Computed values

| Compound | Case | Method | Remark | Reaction enthalpy at 298 K [eV] |
|---|---|---|---|---|
| reaction Mo(CH2CHCH2)Cp(CO)2(g) + 1/3 CH3OH(g) → Mo(s) + 8/3 CH2CCH2(g) + 1/3 HCHO(g) + 2 CO(g) | - | ωB97M(2) with measured sublimation enthalpies | the same calculation in ωB97M-V missed its lab check | 5.16 |
| reaction Ru(cymene)(tmm)(g) + 28/3 HCHO(g) → Ru(s) + 7 C2H2(g) + 28/3 CO(g) + 37/3 H2(g) | cymene: p-cymene, tmm: trimethylenemethane | ωB97M-V with measured sublimation enthalpies | this method missed its lab check | 15.31 |
| the reaction RhCl(PF3)2(g) + 2 N2O(g) → Rh(s) + 2 POF3(g) + 1/2 Cl2(g) + 2 N2(g) | - | ωB97M-V with measured sublimation enthalpies | this method missed its lab check | -7.31 |
| reaction IrH(CO)4(g) → Ir(s) + 4 CO(g) + 1/2 H2(g) | - | ωB97M(2) with measured sublimation enthalpies | the same calculation in ωB97M-V missed its lab check | 2.29 |